Calculated properties

## Pt5Al (010) surface [No. 65], 17.5 Å film
MEAM (force field) results
specific surface energy: 2.33 J/m^2

## Fe2PdNi2 [P4/mbm], (100) surface, 10.1 Å film
MACE-MPA-0 (machine-learned potential) results
specific surface energy: 2.00 J/m^2

## ordered NbW0.8Mo0.2 (101) surface [No. 123], 12.6 Å film
SevenNet-0 (machine-learned potential) results
specific surface energy: 3.55 J/m^2

## Ir2PdSi2 (100) surface [No. 127], 14.0 Å film
BLYP results
remark: doubtful: it includes the strain energy of another functional's geometry
specific surface energy: 1.49 J/m^2

## barium oxide (10-10) surface [No. 194], 11.7 Å film
HSEsol results
remark: doubtful: it includes the strain energy of another functional's geometry
specific surface energy: 0.51 J/m^2

## Ti3Rh4Au (10-10) surface [No. 166], 6.3 Å film
DFT-HSE06 results
remark: doubtful: it includes the strain energy of another functional's geometry
specific surface energy: 2.11 J/m^2

## Mn3Ir (111) surface [No. 221], 6.2 Å film
PBEsol+SOC results
remark: doubtful
specific surface energy: 2.66 J/m^2

## KAg2PSe4 (100) surface [No. 121], 3.4 Å film
DFT-HSE06 results
specific surface energy: 0.14 J/m^2

## RuSn2 [I4/mcm], (100) surface, 12.7 Å film
DFT-r2SCAN results
specific surface energy: 1.14 J/m^2

## MgCdS2 [P-4m2], (100) surface, 18.3 Å film
DFT (LDA) results
remark: doubtful: it includes the strain energy of another functional's geometry
specific surface energy: 0.60 J/m^2

## FeCo4Ni8 (100) surface [No. 12], 11.6 Å film
CHGNet 0.3.0 (machine-learned potential) results
specific surface energy: 1.94 J/m^2

## Ni2AuCu8 (001) surface [No. 12], 16.5 Å film
DFT-r2SCAN results
specific surface energy: 2.23 J/m^2